Calculated properties

A (010) slab of Cu₂Mg₅Ca [Immm, No. 71] (12.3 Å film) was studied in r2SCAN, where its work function equals 3.39 eV.